First-principles data

Formula & Space group & System & Theory & Remark & Result \\
\hline
Ta2N & P-31m & P trapped at a vacancy of N, the lowest of the inequivalent N sites, P next to 6 Ta, including the vacancy's formation, P taken from P2 gas, removed N referred to the pure element & DFT-r2SCAN & not checked against measurements & solution energy (without zero-point energy) 2.35 eV; solution energy (with zero-point energy) 2.41 eV \\
additional Fe atom in organosilicate glass (SiCOH) with a 25% fraction of CH$_{2}$ bridging groups & - & charge +1, Fermi level at mid-gap, mean over cells' lowest sites & PBEsol on r2SCAN geometries & not checked against measurements; the glass is a bond-switching model & solution energy (against bulk Fe) 4.10 eV; solution energy (against a free Fe atom) -1.56 eV \\
an extra Zn atom in amorphous TiSi & - & relaxed from the largest voids, mean over sites & PBEsol on r2SCAN geometries & not checked against measurements; a learned potential made the glass & solution energy (against bulk Zn) 0.55 eV \\
La atom inserted into amorphous TiB$_{2}$ & - & relaxed from the largest voids, mean over sites & DFT-r2SCAN & not checked against measurements; a learned potential made the glass; the glass settled further at some sites & solution energy (against bulk La) 0.63 eV \\
Ni atom inserted into amorphous WO$_{3}$ & - & charge +2, Fermi level at mid-gap, mean over cells' lowest sites & r2SCAN+rVV10 on r2SCAN geometries & not checked against measurements; a learned potential made the glass; the glass settled further in some cells & solution energy (against bulk Ni) -2.67 eV; solution energy (against a free Ni atom) -7.52 eV \\
Ir (iridium) & Fm$\bar{3}$m & substitutional Be & RPBE on r2SCAN geometries & not checked against measurements & solution energy (against bulk Be) -0.37 eV \\
ZrSi2 & Cmcm & Fe on Si's site, the lowest of the inequivalent sites, rich limits set by the pure elements or spontaneous vacancies, ignoring other compounds & DFT-r2SCAN & not checked against measurements & solution energy (Zr-rich, Fe from bulk Fe) 0.11 eV; solution energy (Si-rich, Fe from bulk Fe) 0.90 eV \\
Ge atom inserted into amorphous Zr$_{2}$Al$_{2}$O$_{7}$ & - & charge +3, Fermi level at mid-gap, mean over cells' lowest sites & HSE06 on r2SCAN geometries & not checked against measurements; a learned potential made the glass & solution energy (against a free Ge atom) -2.13 eV \\
Co atom inserted into amorphous Zn$_{2}$SiO$_{4}$ & - & charge -1, Fermi level at mid-gap, mean over cells' lowest sites & HSE06 on r2SCAN geometries & not checked against measurements; a learned potential made the glass & solution energy (against a free Co atom) -0.25 eV \\
Ga atom inserted into amorphous Mo$_{2}$C & - & relaxed from the largest voids, mean over sites & PBEsol on r2SCAN geometries & not checked against measurements; a learned potential made the glass & solution energy (against bulk Ga) 1.06 eV \\
TaN & P-62m & interstitial Ir & optB86b-vdW on r2SCAN geometries & not checked against measurements; may not be converged with the cell's size & solution energy (against bulk Ir) 7.64 eV \\
W (tungsten) & Pm$\bar{3}$n & interstitial Fe atom & optB86b-vdW on r2SCAN geometries & not checked against measurements & solution energy (against bulk Fe) 4.50 eV \\
Ti$_{2}$CN & I4$_{1}$/amd & substitutional Be on the Ti site, an ordered alloy & optB86b-vdW on r2SCAN geometries & not checked against measurements & solution energy (against bulk Be and bulk Ti) 3.66 eV \\
Ta$_{4}$N$_{5}$ & I4/m & substitutional Os on the Ta site, rich limits set by the pure elements or spontaneous vacancies, ignoring other compounds & DFT-r2SCAN & not checked against measurements & solution energy (Ta-rich, Os from bulk Os) 4.61 eV; solution energy (N-rich, Os from bulk Os) 2.65 eV \\
Ta2AlC & P63/mmc & Ge on C's site & RPBE on r2SCAN geometries & not checked against measurements & solution energy (against bulk Ge and diamond) 4.96 eV \\
K atom inserted into amorphous HfO$_{2}$ & - & charge +1, Fermi level at mid-gap, mean over cells' lowest sites & DFT-r2SCAN & not checked against measurements; a learned potential made the glass; the glass settled further in some cells & solution energy (against bulk K) -1.57 eV; solution energy (against a free K atom) -2.42 eV \\
MoSi$_{2}$ (molybdenum disilicide) & I4/mmm & substitutional Re on the Mo site & PBEsol on r2SCAN geometries & not checked against measurements; may not be converged with the cell's size & solution energy (against bulk Re and bulk Mo) 0.36 eV \\
Ru atom inserted into amorphous TeO$_{2}$ & - & charge 0, mean over cells' lowest sites & PBEsol on r2SCAN geometries & not checked against measurements; a learned potential made the glass & solution energy (against bulk Ru) 1.49 eV; solution energy (against a free Ru atom) -6.28 eV \\
VN & P-6m2 & Ir on V's site & RPBE on r2SCAN geometries & not checked against measurements & solution energy (against bulk Ir and bulk V) 4.90 eV \\
MoN (molybdenum mononitride) & Pnma & substitutional Be on the N site & RPBE on r2SCAN geometries & not checked against measurements; the perfect host can distort, which makes this less sure & solution energy (against bulk Be and N2) 2.21 eV \\
Pd$_{2}$Si (palladium silicide) & P$\bar{6}$2m & substitutional La on the Pd site, the lowest of the inequivalent sites & optB86b-vdW on r2SCAN geometries & not checked against measurements & solution energy (against bulk La and bulk Pd) 0.30 eV \\
amorphous phase of Ta$_{3}$N$_{5}$ & - & one H2 molecule, at one cell's lowest site, centred 2.43 Å from the nearest atom of the undisturbed glass, closest contact H to N 2.11 Å & r2SCAN+rVV10 & not checked against measurements; a learned potential made the glass; for the intact gas, which may also react with the glass & solution energy (from the free gas, negative if bound) 0.21 eV; zero-point correction to the solution energy 0.15 eV \\
TiSi (titanium monosilicide) & Pnma & substitutional Pd on the Si site & PBEsol on r2SCAN geometries & not checked against measurements & solution energy (against bulk Pd and bulk Si) 1.29 eV \\
amorphous phase of TiSi$_{2}$O$_{6}$ & - & one CO2 molecule, at one cell's lowest site, centred 3.05 Å from the nearest atom of the undisturbed glass, closest contact O to O 3.04 Å & rev-vdW-DF2 on r2SCAN+rVV10 geometries & not checked against measurements; a learned potential made the glass; for the intact gas, which may also react with the glass & solution energy (from the free gas, negative if bound) -0.45 eV \\
Ru atom inserted into amorphous GeSe & - & charge +3, Fermi level at mid-gap, mean over cells' lowest sites & HSE06 on r2SCAN geometries & not checked against measurements; a learned potential made the glass; charge or spin leaves the guest in some cells; an electronic state is unsure & solution energy (against a free Ru atom) -5.11 eV \\
Ti$_{2}$N (dititanium nitride) & P4$_{2}$/mnm & interstitial Cl atom, most stable site, Cl taken from HCl with release of H2 & RPBE on rescaled r2SCAN geometries & not checked against measurements; the lowest interstitial has a host atom off its site, which may take a high barrier to reach; in the undisturbed crystal it would dissolve less, bind to vacancies more strongly and perhaps move faster & solution energy (without zero-point energy) 3.03 eV; solution energy (with zero-point energy from r2SCAN) 3.06 eV \\
Mo3Al & Pm-3n & Mg on Al's site & DFT-r2SCAN & not checked against measurements & solution energy (against bulk Mg and bulk Al) 1.94 eV \\
Ni$_{2}$Si (dinickel silicide) & Pnma & substitutional Zr on the Si site & optB86b-vdW on r2SCAN geometries & not checked against measurements & solution energy (against bulk Zr and bulk Si) 1.06 eV \\
La atom inserted into amorphous La$_{2}$Si$_{2}$O$_{7}$ & - & charge +3, Fermi level at mid-gap, mean over cells' lowest sites & r2SCAN+rVV10 on r2SCAN geometries & not checked against measurements; a learned potential made the glass & solution energy (against bulk La) -5.20 eV; solution energy (against a free La atom) -9.42 eV \\
Nb$_{2}$N (diniobium nitride) & P$\bar{3}$1m & substitutional Sn on the Nb site, rich limits set by the pure elements or spontaneous vacancies, ignoring other compounds & RPBE on r2SCAN geometries & not checked against measurements & solution energy (Nb-rich, Sn from bulk Sn) 3.08 eV; solution energy (N-rich, Sn from bulk Sn) 1.86 eV \\
Ni atom inserted into amorphous Zn$_{2}$SiO$_{4}$ & - & charge 0, mean over cells' lowest sites & r2SCAN+rVV10 on r2SCAN geometries & not checked against measurements; a learned potential made the glass; charge or spin leaves the guest in some cells & solution energy (against bulk Ni) 1.35 eV; solution energy (against a free Ni atom) -3.49 eV \\
single added Rh atom in borophosphosilicate glass of composition B:P:Si = 3:2:14 & - & charge +1, Fermi level at mid-gap, mean over cells' lowest sites & DFT-r2SCAN & not checked against measurements; the glass is a bond-switching model & solution energy (against bulk Rh) 3.02 eV; solution energy (against a free Rh atom) -2.39 eV \\